Simulation summary

BaTh3Au2 in P4/mmm, (001) surface / DFT (r2SCAN) / WF 2.02 eV
orthorhombic iridium platinum silicide IrPtSi(101) in Pnma, orthorhombic / DFT (r2SCAN) / WF 4.91 eV
cubic Th-Ni-Cu compound Th2NiCu(110) in Fm-3m, cubic, spin polarization neglected / DFT (r2SCAN) / WF 2.95 eV
cubic Re-Al compound ReAl12(111) in Im-3, cubic / DFT (r2SCAN) / WF 4.34 eV